Simulation summary

compound & symmetry & case & method & remark & energy of formation [eV/atom] \\
\hline
tantalum titanium nitride TaTiN & P4/nmm, no. 129 & - & OFR2 & - & -0.92 \\
As2SO2 & P1, no. 1 & P1 chemical order, 56% hetero-pairs & SCAN & doubtful: it includes the strain energy of another functional's geometry & -0.90 \\
cesium magnesium lead arsenide CsMg2Pb2As3 & Pmmm, no. 47 & - & vdW-DF & doubtful: it includes the strain energy of another functional's geometry & -0.34 \\
NbV2Ge2Si4 & Fmm2, no. 42 & - & DFT-PBEsol & - & -0.41 \\